Calculations on orthorhombic N₂O (space group Pnma, orthorhombic) (at 2 GPa) with rev-vdW-DF2 yield a theoretical min. direct gap of 5.585 eV. Calculations on monoclinic KVSe₂O₈ (space group C2/m, monoclinic) (on the lattice of KVS2O8) with rMGGAC yield a theoretical min. direct gap of 0.813 eV. Calculations on monoclinic Ca₅P₈ (space group C2/m, monoclinic) (+2% biaxial strain in the (001) plane) with HSE06 yield a theoretical min. direct gap of 2.027 eV, a hole conductivity effective mass (directional harmonic mean) of 0.745 m₀, a strain energy Es of 6.456 meV per atom and a direction-averaged in-plane stress σip (positive for tension) of 2.317 GPa. Calculations on Li3BiO4 (space group I-43m) with DD-RSH-CAM yield a theoretical min. direct gap of 4.159 eV and a median optical transition energy of 10.52 eV.